- amorphous Si3N4 functionalized with NH2 (4.3/nm²) and NH (4.3/nm²), etch step (*N)Si(OH)3 + H2O(g) → *NH + Si(OH)4(g) (H2O breaking the last Si-N back bond; once the site has reacted with 2 H2O), Si center with bond distances of 1.62, 1.64 and 1.64 Å to O and 1.75 Å to N before reaction, 1.75 Å bond cleaved, 1.16 nm² simulation cell: rev-vdW-DF2//r2SCAN+rVV10 (remark: not checked against measurements; one patch of a glass that a learned potential made; one site of one small amorphous model; the surface is metastable, as it has a lower form) energy of adsorption before reaction (negative = favourable) -0.55 eV
- hydroxylated α-cristobalite SiO2(101) (single silanols, 4.9 OH/nm²), reaction OH* + AcOH → OAc* + H2O (surface group's replacement), lateral cell size 1.63 nm²: r2SCAN+rVV10 (remark: not checked against measurements) pre-reaction adsorption energy (negative = energetically favorable) -0.98 eV, reaction energy from separated reactants to separated products -0.01 eV, ΔE_rxn from separated reactants to products still adsorbed on the surface -0.51 eV, desorption energy E_des of the gaseous product 0.50 eV
- Si(111), with one OH on each top Si atom, etch step (*Si)3Si(OH) + H2O(g) → (*Si)2Si(OH)2 + *SiH (H2O breaking the Si-Si back bond), 1.15 nm² cell: HSE06-D3(BJ)//r2SCAN+rVV10 with a ωB97M-V cluster correction (remark: not checked against measurements) energy of adsorption before reaction (negative = favourable) -0.75 eV, E(product) − E(separated reactants) -0.53 eV
- fluorinated α-Al2O3(0001), with 10.2 F per nm², ligand transfer F* + SiCl(CH3)3 → Cl* + SiF(CH3)3, which hands Cl to a top Al atom (originally bonded to 2 O and 2 F), 1.37 nm² cell: ωB97M-V//r2SCAN+rVV10 (remark: not checked against measurements; the starting site has a lower form) adsorption energy of the reactant in the initial state, negative when bound -0.86 eV, reaction energy from the separated reactants to the separated products -0.21 eV, reaction energy to the adsorbed products, referenced to the separated reactants, excluding desorption -1.15 eV, desorption energy (E_des) of the gas-phase product 0.94 eV
- otherwise Cl-covered Ge(001) with a (2×1) reconstruction, reaction GeCl2(g) → GeCl2* (addition to dangling bonds; the Ge atom bridges the two sites) at the two atoms of one dimer (bare Ge and bare Ge), lateral cell area of 2.56 nm²: HSE06-D3(BJ)//r2SCAN+rVV10 with a ωB97M-V cluster correction (remark: not checked against measurements; one of the step's bonds has already formed) ΔE_ads before reaction (negative if bound) -0.52 eV